Computed values

According to r²SCAN+rVV10, Zr adatom on free-standing O-doped 1H-MoTe$_{2}$ monolayer (one upper-face Te replaced by O) (saddle-point geometry for through-sheet diffusion) (remark: the spin state depends on the k-mesh) has a Zr magnetic moment (Hirshfeld) of 0.71 μB and a net spin moment of 0.0 μB.